| Compound | Space group | System | Theory | Result |
|---|---|---|---|---|
| IrRhMn | I4mm | - | r²SCAN | energy above competing phases 48 meV/atom; states at Fermi level 0.84 per eV per atom |
| Ga2CoMnTh | Imm2 | - | r²SCAN | density 8.87 g/cm³; cohesive energy 4.29 eV/atom; states at Fermi level 0.69 per eV per atom |
| Be2Rh2La | I4/mmm | treated as non-magnetic | r²SCAN | density 7.38 g/cm³; cohesive energy 5.12 eV/atom; states at Fermi level 0.44 per eV per atom |
| Ti3Mn3O8 | R-3m | - | r²SCAN | volume 11.3 Å³ per atom |
| Au2PdO4 | I41/a | - | r²SCAN+rVV10 | formation energy -0.19 eV per atom |
| SnNi2Ca | R-3m | - | r²SCAN | magnetic moment 0.00 μB per atom |
| TiP2Se3S3 | P-1 | - | r²SCAN | density 3.23 g/cm³; energy above competing phases 10 meV/atom; cohesive energy 3.70 eV/atom |
| TiRuP | P-62m | - | PBE | formation energy -1.03 eV per atom |
| Mg4Li6O7 | R-3m | - | r²SCAN | shear modulus 99 GPa; Young's modulus 235 GPa |
| antifluorite dilithium telluride | - | - | HSE06 | calculated band gap 3.20 eV |
| caesium nickel bromide | P63/mmc | - | PBE | density 4.39 g/cm³; energy above competing phases -23 meV/atom; cohesive energy 2.91 eV/atom |
| potassium tetrafluoroferrate(III) | Cmcm | - | r²SCAN | calculated band gap 2.44 eV |